{"compound": "Ti2MnRh", "space_group": "P4/mmm", "system": "no spin", "method": "DFT-r2SCAN", "cell volume per atom [A^3/atom]": 13.8}